Simulation summary

When Sr2InSn2 (space group C2/m) is calculated with r²SCAN, the compression modulus is 37 GPa. When Nb3Ni2Si (space group Fd-3m) is calculated with r²SCAN, the compression modulus is 199 GPa. When ZrTe2 (space group P63mc) is calculated with r²SCAN+rVV10, the compression modulus is 26 GPa. We ran r²SCAN on Ti5MnAl2 (space group I4/mmm) and found that its compression modulus is 99 GPa. We ran r²SCAN on La2RuN3 (space group Immm) and found that its compression modulus is 159 GPa. We ran r²SCAN on HfZr3C2 (space group P-3m1) and found that its compression modulus is 124 GPa. When YCoP (space group I41md) is calculated with r²SCAN, the compression modulus is 127 GPa. When Ca2Ag3Al4Sn (space group P-4m2) is calculated with r²SCAN, the compression modulus is 67 GPa. When MgPd9Ga2 (space group P4/mmm) is calculated with r²SCAN, the compression modulus is 164 GPa. We ran r²SCAN on Sr3Ag2Ge4 (space group C2/m) and found that its compression modulus is 52 GPa. When Mg3In2S6 (space group R3) is calculated with r²SCAN+rVV10, the compression modulus is 39 GPa. We ran r²SCAN on Ag5F8 (space group C2/m) and found that its compression modulus is 33 GPa. We ran r²SCAN on GaOF (space group P41212) and found that its compression modulus is 94 GPa. When MgCd3 (P63/mmc) is measured, the bulk modulus is 40.1 GPa (Voigt average from measured stiffnesses). When D019 MgCd3 (space group P63/mmc) is calculated with r²SCAN, the compression modulus is 54 GPa. We ran r²SCAN on FePt6Zn5 (space group Immm) and found that its compression modulus is 200 GPa. We ran r²SCAN+rVV10 on AgAlCl4 (space group I-4) and found that its compression modulus is 13 GPa.